* Co1 Pt2 Zr1, (100) film, t_film ≈ 8 Å, surface ∥ parent {110}_tet, Ir replacing the outermost Co: PBEsol density of states within about 0.2 eV of the Fermi energy 0.814 states/eV per atom, DOS spin polarization near EF -20.37 %, largest atomic spin magnetic moment 1.267 Bohr magnetons
* triclinic Au3 Ge2 (P-1), (010) face, 5.3 Å thick layer: HSE06 density of states within about 0.2 eV of the Fermi energy 0.320 states/eV per atom
* orthorhombic In5 Ni1 Pd6 (Immm), (001) face, 12.9 Å thick layer: LDA density of states within about 0.2 eV of the Fermi energy 0.480 states/eV per atom
* N1 Ni1 Si1 Y1, (100) film, ~7 Å thick, indexed on the ordered crystal's axes, outermost Ni replaced by Co: r2SCAN density of states within about 0.2 eV of the Fermi energy 0.361 states/eV per atom
* tetragonal P1 Pt3 Y1 (I4mm): PBEsol density of states within about 0.2 eV of the Fermi energy 0.364 states/eV per atom, isotropic shear modulus μ (Hill approximation) 70.29 GPa, aggregate Young's modulus Y (VRH) 187.9 GPa, C11 249.3 GPa, C12 167.3 GPa, C13 141.8 GPa
* rhombohedral F2 Tl1 V1 (R-3m), (11-20) face, 6.5 Å thick layer: HSE06 density of states within about 0.2 eV of the Fermi energy 0.222 states/eV per atom, DOS spin polarization near EF 1.91 %, largest atomic spin magnetic moment 2.412 Bohr magnetons
* rhombohedral Ca1 Mg1 Sc2 Zn4 (R-3m), (10-10) face, 6.8 Å thick layer: r2SCAN density of states within about 0.2 eV of the Fermi energy 0.615 states/eV per atom
* ordered Hf0.75Ti0.25P, (11-20) film, thickness ~7 Å, As replacing the outermost P atoms: PBEsol density of states within about 0.2 eV of the Fermi energy 0.641 states/eV per atom
* monoclinic C2 Nb2 Ti1 (C2/c), (110) face, 17.8 Å thick layer: HSE06 density of states within about 0.2 eV of the Fermi energy 0.384 states/eV per atom
* AgCu3 (R-3m), (11-20) surface, 6.6 Å film: AM05 (remark: doubtful) density of states within about 0.2 eV of the Fermi energy 0.268 states/eV per atom
* Ag1 Ni1 Zn4, (100) film, t_film ≈ 13 Å, surface ∥ parent {001}_tet, Li replacing the outermost Zn: HSE06 density of states within about 0.2 eV of the Fermi energy 0.302 states/eV per atom
* tetragonal La1 Pd4 Sn2 (P4_2/mnm), (001) face, 4.2 Å thick layer: HSE06 density of states within about 0.2 eV of the Fermi energy 0.884 states/eV per atom
* hexagonal Ga5 Ir1 Sc3 (P-62m), (10-10) face, 5.7 Å thick layer: r2SCAN density of states within about 0.2 eV of the Fermi energy 0.941 states/eV per atom
* SmRh2Ge2 (I4/mmm): r2SCAN+SOC density of states within about 0.2 eV of the Fermi energy 0.832 states/eV per atom, largest atomic spin magnetic moment 5.284 Bohr magnetons, largest absolute orbital contribution to an atom's magnetic moment 0.701 Bohr magnetons
* Ir2 Rh1, (001) film, thickness ~11 Å, Co replacing the outermost Rh atoms: r2SCAN density of states within about 0.2 eV of the Fermi energy 1.118 states/eV per atom, DOS spin polarization near EF -0.11 %, largest atomic spin magnetic moment 2.031 Bohr magnetons
* orthorhombic Fe5 Ni2 Pd1 Pt2 (Pmmm), (110) face, 6.4 Å thick layer: HSE06 (remark: doubtful: the cells may be in different spin or electronic states, so their differences needn't come from the stated change) density of states within about 0.2 eV of the Fermi energy 0.292 states/eV per atom, DOS spin polarization near EF -13.37 %, largest atomic spin magnetic moment 3.631 Bohr magnetons
* rhombohedral C1 Cr1 N1 Zr1 (R3m), (11-20) face, 7.9 Å thick layer: HSE06 (remark: not the ground state) density of states within about 0.2 eV of the Fermi energy 0.164 states/eV per atom, DOS spin polarization near EF -26.93 %, largest atomic spin magnetic moment 2.350 Bohr magnetons
* Y3AsS2 (P-3m1), (11-20) surface, 5.9 Å film: HSE12 density of states within about 0.2 eV of the Fermi energy 0.254 states/eV per atom
* cubic C1 Sc6 Si2 (Fm-3m): r2SCAN density of states within about 0.2 eV of the Fermi energy 0.962 states/eV per atom
* TlSe-type In0.5Ga0.5Se (I4/mcm): HISS density of states within about 0.2 eV of the Fermi energy 0.059 states/eV per atom
* monoclinic Ti4 W1 (P2_1/m), (010) face, 6.9 Å thick layer: r2SCAN density of states within about 0.2 eV of the Fermi energy 1.456 states/eV per atom
* tetragonal Co4 Ru1 Zr5 (P4/mmm), (110) face, 9.0 Å thick layer: r2SCAN+rVV10 density of states within about 0.2 eV of the Fermi energy 0.658 states/eV per atom, DOS spin polarization near EF 9.58 %, largest atomic spin magnetic moment 1.468 Bohr magnetons
* CrB-type zirconium monosilicide, (100) face, 7.5 Å thick layer: BLYP density of states within about 0.2 eV of the Fermi energy 0.773 states/eV per atom
* NiAuSn6 (R-3), (10-10) surface, 3.7 Å film: r2SCAN+rVV10 (remark: doubtful) density of states within about 0.2 eV of the Fermi energy 0.368 states/eV per atom
* monoclinic Hf2 N3 Zr2 (C2/m): PBEsol density of states within about 0.2 eV of the Fermi energy 0.359 states/eV per atom, isotropic shear modulus μ (Hill approximation) 119.6 GPa, aggregate Young's modulus Y (VRH) 304.1 GPa, Voigt-Reuss-Hill Poisson ratio ν_VRH 0.272, longitudinal sound velocity vl (polycrystalline) 6.056 km s⁻¹, isotropic aggregate VS 3.392 km s⁻¹
* tetragonal Ge1 Sc1 Tb1 (I4/mmm), (100) face, 8.4 Å thick layer: PBEsol density of states within about 0.2 eV of the Fermi energy 3.463 states/eV per atom, DOS spin polarization near EF -56.63 %, largest atomic spin magnetic moment 5.924 Bohr magnetons
* orthorhombic Ge1 Si5 V1 W2 (Fmm2), (100) face, 9.0 Å thick layer: PBEsol density of states within about 0.2 eV of the Fermi energy 0.713 states/eV per atom
* tetragonal Ag3 Cu2 (P4mm), (110) face, 4.0 Å thick layer: PBEsol (remark: doubtful) density of states within about 0.2 eV of the Fermi energy 0.243 states/eV per atom
* hexagonal Ba1 Ir1 (P6_3/mmc), (11-20) face, 10.5 Å thick layer: HSE06 (remark: doubtful) density of states within about 0.2 eV of the Fermi energy 0.407 states/eV per atom
* cubic Au1 Ca1 La1 Zn1 (F-43m), (110) face, 5.2 Å thick layer: HSE06 density of states within about 0.2 eV of the Fermi energy 0.640 states/eV per atom
* rhombohedral Ga8 Ni6 Zn1 (R-3), (10-11) face, 11.1 Å thick layer: PBEsol density of states within about 0.2 eV of the Fermi energy 0.437 states/eV per atom
* hexagonal Ga1 La1 Pd2 (P6_3/mmc): LDA density of states within about 0.2 eV of the Fermi energy 0.532 states/eV per atom